Calculated properties

Task: estimate the PET-OMat-S (machine-learned potential) result for Ge substituting for P (site 2 of 2) in LiTiP2O7 (P21) (1 in 8).
Answer: ΔE_sub 1.07 eV